DFT results

CsEr2Ag3Te5 (space group Cmcm) by r2SCAN+rVV10 -> Cs a-axis RMS displacement at 298 K 0.144 Å, b-axis RMS displacement of Cs at 298 K 0.138 Å, 298 K rms displacement ⟨u_c²⟩^(1/2) of cesium atoms 0.139 Å, Ag a-axis RMS displacement at 298 K 0.149 Å, b-axis RMS displacement of Ag at 298 K 0.144 Å, 298 K rms displacement ⟨u_c²⟩^(1/2) of silver atoms 0.161 Å
LiAuF4 (lithium tetrafluoroaurate) (space group C2/c) by r2SCAN -> Li root mean square displacement (1D RMSD) at 0 K 0.090 Å, Au root mean square displacement (1D RMSD) at 0 K 0.035 Å, F root mean square displacement (1D RMSD) at 0 K 0.067 Å